First-principles data

Q: What does r²SCAN+rVV10 give for Bi_5 cluster on the bare buckled-dimer Ge(100) surface in its p(2×2) cell (most stable of the structures adsorbed flat)?
A: The shortest Bi-Bi distance in the cluster is 2.98 Å, the d_min(Ge_surf) is 2.71 Å, the net Bader charge of the cluster is 0.36 e, the cluster-projected net spin moment, Hirshfeld scheme is 0.7 μ_B and the cluster–support adhesion energy, E_adh (gas-phase cluster fixed in the adsorbed geometry as reference, positive for binding) is 7.59 eV.